We ran HSE06 (relaxed in HSE06) on H interstitial in amorphous InGaZnO4 (cooling rate 270 K/ps) (number of atoms: 168, sample index: 3, Fermi level: CBM, reference: ½H2) (remark: a learned potential made the glass; the activation energy is too high, to judge by measurements) and found that its combined formation (lowest) and long-range migration energy, E_f + E_b, in the +1 charge state is 0.27 eV.
When interstitial H in amorphous In-W-O with an In/W atomic ratio of 14/1 (number of atoms: 156, sample index: 3, Fermi level: CBM, reference: ½H2) is calculated with DD-PBE0 (remark: a learned potential made the glass; the activation energy is too high, to judge by measurements on In-Ga-Zn oxides), the combined formation (lowest) and long-range migration energy, E_f + E_b, in the +1 charge state is 0.07 eV.
When H at an interstitial site in amorphous In-Ga-Sn oxide (In:Ga:Sn = 4:1:1 at. ratio) (number of atoms: 155, sample index: 3, Fermi level: CBM, reference: ½H2) is calculated with HISS (remark: a learned potential made the glass; the activation energy is too high, to judge by measurements on In-Ga-Zn oxides), the combined formation (lowest) and long-range migration energy, E_f + E_b, in the +1 charge state is 0.10 eV.
When interstitial H in amorphous In-Ge-O with an In/Ge atomic ratio of 5/1 (number of atoms: 155, sample index: 2, Fermi level: CBM, reference: ½H2) is calculated with HSE06 (remark: a learned potential made the glass; the activation energy is too high, to judge by measurements on In-Ga-Zn oxides; corrected for the glass's own relaxation), the combined formation (lowest) and long-range migration energy, E_f + E_b, in the +1 charge state is -0.42 eV.